Simulation summary

formula	method	surface energy γ [J m-2]	threshold chemical potential for clearing [eV]	distance in Δμ to the closest phase boundary [eV]	ΔE (segregation) [eV]
As in +0.5% strained Si(001) in the presence of Al (Δμ = −0.33 eV)	VASP (PBE)	1.24	-0.349	0.019	-1.12